Task: estimate the r2SCAN+D3(BJ) result for FrNa2AsS4(100) surface (I-42m, #121) (7.2 Å thin film).
Answer: calculated band gap 2.66 eV

Q: What does HISS give for SrZnOTe(11-20) surface (P6_3mc, #186) (10.4 Å thin film)?
A: The ionization energy is 5.37 eV.

Q: What does PBEsol give for W3Mo4(110) surface (C2/m, #12) (4.3 Å thin film)?
A: The density of states within about 0.2 eV of the Fermi level is 1.113 states/eV per atom.

Q: What does r2SCAN give for a neutral Ga vacancy in Ti3Ga (Pm-3n) (32-atom cell)?
A: The mean outward shift of the defect site's first shell of neighbours is 0.004 Å and the largest shift of a host atom is 0.021 Å.

Q: What does r2SCAN give for neutral antisite Cu on the Si sublattice in Ba3Cu3Si2 (R-3m, #166) (32-site supercell)?
A: The density of states within about 0.4 eV of the Fermi level is 0.451 states/eV per atom.

Q: What does PBEsol give for a neutral O vacancy (site 1 of 3) in Ba3Fe3Si2TaO14 (P321, #150) (46-site supercell) (remark: not the ground state)?
A: The net spin moment of the cell is 30 μB and the largest spin moment on one atom is 3.689 μB.

Task: estimate the PBEsol result for TiCo2P2 (P-3m1, #164).
Answer: bulk modulus 192 GPa

Task: estimate the r2SCAN result for TiRuAgAl(100) surface (I-4m2, #119) (3.7 Å thin film).
Answer: mean distance to the nearest neighbour 2.513 Å, distance between the film's outermost nuclei 2.601 Å and shortest distance between two atoms 2.388 Å